Calculated properties

compound & space group & system & functional & result \\
\hline
Cu2MnGeSe4 & I-42m & - & DFT (r2SCAN) & lattice constant a 5.679 Å; c-axis lattice parameter 11.06 Å \\
Rb$_{3}$KAg$_{2}$Sb$_{2}$ & Pm, no. 6 & Ba$_{K}$, 1 of 4 replaced & DFT (r2SCAN) & lattice constant a 6.662 Å; lattice parameter b 6.470 Å; c-axis lattice parameter 7.133 Å; average nearest-neighbor distance at the 15-coordinate dopant site 4.042 Å; relative variation of the volume per atom 0.196 % \\